{"formula": "cubic perovskite cesium tin bromide", "xc": "WC", "mean electron effective mass [m_e]": 0.12}
{"formula": "Pt₃InAgO₈", "sg": "R3m, No. 160", "xc": "PW91", "mean electron effective mass [m_e]": 0.52}
{"formula": "Al2O3", "sg": "Pna21", "case": "-2% biaxial strain in the (001) plane", "xc": "GGA-PBEsol", "mean electron effective mass [m_e]": 0.38}
{"formula": "ScSb₃SeTe₅", "sg": "Pm, No. 6", "xc": "vdW-DF-C09", "mean electron effective mass [m_e]": 0.22}
{"formula": "SnTeSeO8", "sg": "P3m1", "xc": "PBE+D3(BJ)", "mean electron effective mass [m_e]": 0.35}
{"formula": "Sc₂Ge₂Te₅", "sg": "P3̄m1, No. 164", "case": "-3% biaxial strain parallel to (0001), zero out-of-plane strain", "xc": "rVV10", "mean electron effective mass [m_e]": 0.59}
{"formula": "thallium iodide", "case": "sheet", "xc": "r²SCAN", "mean electron effective mass [m_e]": 0.26}
{"formula": "GaB2N3", "sg": "C2/m", "xc": "r2SCAN+rVV10", "mean electron effective mass [m_e]": 0.60}
{"formula": "demicheleite-(I) (bismuth sulfoiodide)", "case": "uniaxial strain ε = -1.5% along [100]", "xc": "DFT-LDA", "mean electron effective mass [m_e]": 0.26}
{"formula": "Al₂Li₂SiGe₃O₁₂", "sg": "P1, No. 1", "xc": "RPBE", "mean electron effective mass [m_e]": 0.46}
{"formula": "copper gallium sulfide", "sg": "P6₃/mmc, No. 194", "xc": "MS2", "mean electron effective mass [m_e]": 0.29, "experiment": "CuGaS2 (I-42d): electron mass = 0.13 m_e (phase-shift-difference)"}
{"formula": "SnSi₅C₆", "sg": "P3m1, No. 156", "case": "1.5 GPa", "xc": "GGA-PBE", "mean electron effective mass [m_e]": 0.41}
{"formula": "GaInCu₂O₄", "sg": "P3̄m1, No. 164", "xc": "PBE+U", "mean electron effective mass [m_e]": 0.40}
{"formula": "PbCsBr₂Cl", "sg": "P4/mmm, No. 123", "case": "biaxially strained by -1.6% in the (100) plane", "xc": "GGA-PBEsol", "mean electron effective mass [m_e]": 0.19}
{"formula": "W₄SSe₇", "sg": "P3m1, No. 156", "xc": "DFT-LDA", "mean electron effective mass [m_e]": 0.49}
{"formula": "Zn₂Mg₆Te₇Se", "sg": "Imm2, No. 44", "case": "biaxially strained by -0.75% in the (001) plane", "xc": "GGA-PBEsol", "mean electron effective mass [m_e]": 0.26}
{"formula": "NaKH₄N₂", "sg": "Pm, No. 6", "case": "4.5 GPa", "xc": "DFT-LDA", "remark": "doubtful: the cell isn't fully relaxed", "mean electron effective mass [m_e]": 0.39}
{"formula": "Na2TaNbO6", "sg": "R-3", "xc": "DFT-LDA", "remark": "doubtful", "mean electron effective mass [m_e]": 0.46}
{"formula": "manganese metagermanate ilmenite", "case": "20 GPa", "xc": "LAK", "mean electron effective mass [m_e]": 0.36}
{"formula": "NbScBa₂O₆", "sg": "P4/mmm, No. 123", "xc": "r²SCAN", "remark": "doubtful", "mean electron effective mass [m_e]": 0.47}
{"formula": "NbBiPb₂O₆", "sg": "Amm2, No. 38", "case": "biaxially strained by -3% in the (010) plane", "xc": "mBJ", "mean electron effective mass [m_e]": 0.72}
{"formula": "MgZnSc4O8", "sg": "F-43m", "xc": "r²SCAN", "mean electron effective mass [m_e]": 0.61}
{"formula": "Bi₂Te₂S", "case": "sheet, uniaxial Δa/a0 = +2.4%, with a the shortest lattice vector", "xc": "GGA-PBE", "mean electron effective mass [m_e]": 0.10}
{"formula": "ZnMg₅O₆", "sg": "P3̄m1, No. 164", "xc": "DFT-LDA", "mean electron effective mass [m_e]": 0.42}